DFT results

formula & space group & case & functional & result \\
\hline
In$_2$Ir & Fm$\bar{3}$m & - & PBEsol & density of states within about 0.2 eV of the Fermi level 0.491 states/eV per atom; mean Fermi velocity 8.246 10⁵ m/s; shear modulus (Hill average) 34.87 GPa; Young's modulus (Hill average) 95.45 GPa; elastic constant C11 165.7 GPa; elastic constant C12 98.93 GPa \\
VPt3Zn2 & P4/mmm & (101) surface, 10.7 Å film & LDA & density of states within about 0.2 eV of the Fermi level 0.544 states/eV per atom \\
CuRbTe$_3$ & C2/c & (001)-oriented surface, film thickness 15.4 Å & vdW-DF3-opt2 & density of states within about 0.2 eV of the Fermi level 0.400 states/eV per atom \\
hcp gold & P6$_3$/mmc & - & HSE03 & density of states within about 0.2 eV of the Fermi level 0.256 states/eV per atom; mean Fermi velocity 15.20 10⁵ m/s \\
NiZrSi & Imm2 & (100)-oriented surface, film thickness 5.9 Å & HSE06 & density of states within about 0.2 eV of the Fermi level 0.561 states/eV per atom \\
MoTa$_7$ & - & slab model of the (100) surface, slab thickness ca. 9 Å, Miller indices {110} in the underlying cubic lattice, W substitution at the outermost Mo positions & PBEsol & density of states within about 0.2 eV of the Fermi level 1.139 states/eV per atom \\
Pt$_2$RhRu$_3$ & P3m1 & (11$\bar{2}$0)-oriented surface, film thickness 6.8 Å & HSE06 & density of states within about 0.2 eV of the Fermi level 0.812 states/eV per atom \\
NiPdCo$_3$Fe$_5$ & P4mm & (110)-oriented surface, film thickness 5.7 Å & r2SCAN & density of states within about 0.2 eV of the Fermi level 0.458 states/eV per atom; spin polarisation near the Fermi level -61.88 %; largest spin moment on one atom 3.292 μB \\
NbPd8 & - & (100) film, about 8 Å thick ({110} on the underlying cubic axes), with Ni for the outermost Pd & r2SCAN & density of states within about 0.2 eV of the Fermi level 0.591 states/eV per atom; spin polarisation near the Fermi level -25.98 %; largest spin moment on one atom 1.187 μB \\
ZnPdRhY & F$\bar{4}$3m & - & LDA & density of states within about 0.2 eV of the Fermi level 0.523 states/eV per atom; mean Fermi velocity 4.340 10⁵ m/s \\
Ga$_2$PtCa & Cmcm & (001)-oriented surface, film thickness 10.4 Å & BEEF-vdW & density of states within about 0.2 eV of the Fermi level 0.449 states/eV per atom \\
Al$_2$Ir$_6$B & - & slab model of the (111) surface, approximately 9 Å thick, indexed in the unit cell of the ordered structure & HSE06 & density of states within about 0.2 eV of the Fermi level 0.565 states/eV per atom \\